Computed values

When YMg₁₄Ti in #6 is calculated with DFT-r2SCAN, the net spin moment is 0.00 Bohr magnetons per atom. We ran DFT-r2SCAN on BaSr₃Ni in #221 and found that its net spin moment is 0.07 Bohr magnetons per atom. When Ag₃CuBr₆ in #14 is calculated with r²SCAN+rVV10, the net spin moment is 0.10 Bohr magnetons per atom. We ran DFT-r2SCAN on Mn22NiC6 in Fm-3m and found that its net spin moment is 0.00 Bohr magnetons per atom. When Mg₂Ru₇O₁₈ in #2 is calculated with DFT-r2SCAN, the net spin moment is 0.00 Bohr magnetons per atom. We ran DFT-r2SCAN on Ca₈MgGa₂ in #71 and found that its net spin moment is 0.05 Bohr magnetons per atom. We ran DFT-r2SCAN on ZrFeRu₂C in #123 and found that its net spin moment is 0.00 Bohr magnetons per atom. We ran DFT-r2SCAN on Na₃V₅Se₁₀ in #1 and found that its net spin moment is 0.44 Bohr magnetons per atom. When PbGdCuS₃ in #63 is calculated with DFT-r2SCAN, the net spin moment is 0.00 Bohr magnetons per atom. We ran r²SCAN+U on Cu₃Mn₂F₁₂·12H₂O in #2 and found that its net spin moment is 0.09 Bohr magnetons per atom. We ran r²SCAN+U on Ag₂NiF₈ in #14 and found that its net spin moment is 0.00 Bohr magnetons per atom. When LaGdCl3 in C2/m is calculated with r²SCAN+rVV10, the net spin moment is 0.00 Bohr magnetons per atom.